Computed values

With HISS, we obtain for the N_O defect in amorphous InGaZnO4 (oxygen position formerly bound to one gallium (1.83 Å) and two zinc atoms (1.93, 1.96 Å)) (remark: a learned potential made the glass; not checked against measurements, and a related check on crystals missed; one site in one model; includes a lasting rearrangement of the glass) a (1+/1−) thermodynamic transition level below the conduction band edge of 1.46 eV and a (1+/1−) thermodynamic transition level above the valence band edge of 2.03 eV.